DFT results

Crystal  Space group  Case  Method  Remark  Result  measured
Rb3MgH5  I4/mcm  Au substituting for Mg, 1 in 4  HSE06  -  calculated width of the largest electronic gap close to E_F 1.565 eV; calculated occupied-unoccupied gap 0.962 eV; total magnetic moment per cell 1 Bohr magnetons; highest spin magnetic moment among all atomic sites 0.198 Bohr magnetons  -
monoclinic CaGe2O5  -  Bi_Ge defect (4-fold site), substitution level 1/8  SOGGA11  doubtful: the moment doesn't fit the electron count, so bands are partly filled on this k-mesh  calculated width of the largest electronic gap close to E_F 1.415 eV; calculated occupied-unoccupied gap 0.000 eV  -
trigonal Fe2NaK3O8  P-3m1, no. 164  Ru_Fe defect, substitution level 1/6  HSE06  doubtful  calculated width of the largest electronic gap close to E_F 2.062 eV  -
tetragonal MnSc2S4  I4_1/amd, no. 141  In_Sc defect, substitution level 1/8  HSE06  not the ground state  calculated width of the largest electronic gap close to E_F 1.819 eV; calculated occupied-unoccupied gap 1.819 eV; total magnetic moment per cell 20 Bohr magnetons; highest spin magnetic moment among all atomic sites 4.380 Bohr magnetons  -
ilmenite-type zinc metasilicate  -  Se_Si defect, substitution level 1/14  HSEsol  -  calculated width of the largest electronic gap close to E_F 4.254 eV; calculated occupied-unoccupied gap 4.254 eV  -
triclinic CaSi2O5  P-1, no. 2  -  HISS  -  calculated width of the largest electronic gap close to E_F 8.066 eV; calculated occupied-unoccupied gap 8.066 eV  -
orthorhombic cesium tetrabromothallate(III) (CsTlBr4)  P2_12_12_1, no. 19  -  HSE06  doubtful  calculated width of the largest electronic gap close to E_F 3.280 eV  -
MgZn5Te6  P3m1  Sb substituting for Te (site 5 of 6), 1 in 18  rSCAN  doubtful  calculated width of the largest electronic gap close to E_F 1.431 eV  -
rhombohedral CoTlB2O6  R-3, no. 148  Mn_Co defect, substitution level 1/4  r²SCAN  doubtful: the cells may be in different spin or electronic states, so their differences needn't come from the stated change  calculated width of the largest electronic gap close to E_F 0.588 eV; calculated occupied-unoccupied gap 0.000 eV  -
tetragonal ZnCd2MgSe4  P-42m, no. 111  neutral v_Mg defect, 32-atom simulation cell  HSE06  -  calculated width of the largest electronic gap close to E_F 1.989 eV; calculated occupied-unoccupied gap 0.000 eV  -
pyrochlore lanthanum stannate  -  Ca_La defect, substitution level 1/8  HISS  -  calculated width of the largest electronic gap close to E_F 5.103 eV; calculated occupied-unoccupied gap 0.000 eV; highest spin magnetic moment among all atomic sites 0.126 Bohr magnetons  undoped La2Sn2O7 (cubic, Fd-3m): optical gap = 3.93 eV (hydrothermal powder, 13 nm crystallites, from absorption edge, UV-vis diffuse reflectance)
tetragonal cadmium(II) oxide (CdO)  I4/m, no. 87  neutral v_O defect, 24-atom simulation cell  optB86b-vdW  -  calculated width of the largest electronic gap close to E_F 1.091 eV; calculated occupied-unoccupied gap 1.091 eV  undoped CdO (rock-salt, Fm-3m): band gap = 0.8 eV (298 K, indirect)